Simulation summary

## trigonal Bi<sub>2</sub>Mg<sub>4</sub>O<sub>9</sub> (#165)
r2SCAN meta-GGA results
V/N: 12 Å³/atom

## rhombohedral HfV(PO<sub>4</sub>)<sub>3</sub> (#148)
r2SCAN meta-GGA results
bulk elastic modulus: 60 GPa

## orthorhombic Ba<sub>3</sub>O<sub>2</sub>Te (#63)
r2SCAN+rVV10 results
formation energy: -2.6 eV per atom

## hexagonal Li<sub>2</sub>LaPt<sub>3</sub> (#191)
r2SCAN meta-GGA results
magnetic moment per atom: 0.0 μB/atom

## rhombohedral lanthanum yttrium oxide(11-20) (#148)
r2SCAN meta-GGA results
surface energy: 1.1 J m-2

## cubic TiNi<sub>2</sub>Cd<sub>3</sub> (#227)
r2SCAN meta-GGA results
V/N: 16 Å³/atom

## Zr4Mn3Fe3CoRu (P3m1)
r2SCAN meta-GGA results
remark: the magnetic order is undecided
magnetic moment per atom: 0.0 μB/atom

## BiO(HCO3) (C2/m)
r2SCAN+rVV10 results
magnetic moment per atom: 0.0 μB/atom

## tetragonal Mo<sub>4</sub>NiC<sub>2</sub> (#139)
r2SCAN meta-GGA results
V/N: 12 Å³/atom

## Mo3As (P4/nmm)
r2SCAN meta-GGA results
V/N: 16 Å³/atom

## orthorhombic Al<sub>3</sub>AsS<sub>3</sub> (#31)
HSE06 hybrid DFT results
theoretical direct gap E<sub>g</sub>^dir: 2.43 eV

## orthorhombic CsPrTeBr<sub>2</sub> (#62)
r2SCAN+rVV10 results
formation energy: -2.0 eV per atom